Mg2Rh (C2/m) | DFT (PBEsol) | density of states within about 0.4 eV of the Fermi energy 0.339 states/eV per atom
SrInP(100) surface (Pnma), 3.7 Å thick film | DFT-LDA | valence band maximum below the vacuum level 3.57 eV
Mg3Pd2AuGa3 (P-62m), Mn-on-Mg substitution, on 1 of 9 sublattice sites | DFT (PBEsol) | substitution energy E_sub 1.15 eV
Cu2ZnGeS3Te (Cm), Mn-on-Cu substitution, on 1 of 8 sublattice sites | DFT (PBEsol) (remark: doubtful: the moment doesn't fit the electron count, so bands are partly filled on this k-mesh) | net spin magnetic moment per cell 4.219 μB | maximum local spin moment 3.683 μB